Simulation summary

According to r2SCAN-L, Cu<sub>3</sub>Ge [I4/mmm] has a density of states within about 0.2 eV of the Fermi level of 0.258 states/eV per atom and a mean Fermi velocity of 8.548 10⁵ m/s.

At the HSE06 level, PbSnZnSe<sub>3</sub> [I4mm] (at 1 GPa) (remark: doubtful: the average over energy may be far from the value at the Fermi level itself, and can even change the other way) shows a density of states within about 0.2 eV of the Fermi level of 0.059 states/eV per atom.

At the SCAN+rVV10 level, V<sub>8</sub>Au [I4/mmm] shows a density of states within about 0.2 eV of the Fermi level of 0.951 states/eV per atom.

At the rev-vdW-DF2 level, HfZrI<sub>4</sub>Cl<sub>2</sub> [C2] ((001) biaxial strain, ε<sub>∥</sub> = +2%, ε<sub>⊥</sub> = 0) (remark: doubtful) shows a density of states within about 0.2 eV of the Fermi level of 0.525 states/eV per atom.

At the PBEsol+SOC level, Cs2MoI6 [P-3m1] shows a density of states within about 0.2 eV of the Fermi level of 0.500 states/eV per atom, a largest spin moment on one atom of 1.691 μB and a largest orbital moment on one atom, in size of 0.081 μB.

According to OFR2, CrNb<sub>2</sub>AlC<sub>3</sub> [R3m] has a density of states within about 0.2 eV of the Fermi level of 0.426 states/eV per atom.

According to LDA+SOC, alpha-Fe (-2.4% strain along the [111] axis, no transverse cell relaxation) has a density of states within about 0.2 eV of the Fermi level of 1.023 states/eV per atom, a largest spin moment on one atom of 1.968 μB and a largest orbital moment on one atom, in size of 0.044 μB. Experiment gives unstrained Fe (Im-3m) an ordered moment of 2.2 μB (for Fe, polarized neutron diffraction).

At the MS2 level, NiAg<sub>3</sub> [P4/nmm] (with the lattice vectors of NiPt<sub>3</sub>) shows a density of states within about 0.2 eV of the Fermi level of 0.434 states/eV per atom, a spin polarisation near the Fermi level of -30.42 % and a largest spin moment on one atom of 0.534 μB.

At the r²SCAN level, HfZr4Zn5 [P4/mmm] (-0.8% uniaxial strain along [100]) shows a density of states within about 0.2 eV of the Fermi level of 0.250 states/eV per atom, an energy relative to the unstrained cell of 0.260 meV/atom and a uniaxial stress, positive in tension of -0.587 GPa.

According to PBEsol, CaCu5-type LaNi<sub>5</sub> has a density of states within about 0.2 eV of the Fermi level of 1.065 states/eV per atom, a spin polarisation near the Fermi level of -21.31 % and a largest spin moment on one atom of 0.306 μB.

According to r²SCAN, Hf<sub>4</sub>Ru<sub>3</sub>Zn [P4/mmm] (at 2 GPa) has a density of states within about 0.2 eV of the Fermi level of 0.220 states/eV per atom.

According to r²SCAN, TaFe<sub>6</sub>Ga [P4/mmm] (+3% [001] uniaxial strain) has a density of states within about 0.2 eV of the Fermi level of 0.512 states/eV per atom, a spin polarisation near the Fermi level of -45.97 % and a largest spin moment on one atom of 2.409 μB.